Within GFN1-xTB (tight binding), P(Si) (site 4 of 4) in rhombohedral WSi4C5 (space group R3m, no. 160) (1 in 16) (remark: doubtful: the cells may differ in a second way, such as a distortion that only some of them made, so their differences needn't come from the stated change) is found to have an electronic DOS in a window of about ±0.4 eV centered on the Fermi energy of 0.207 states/eV per atom.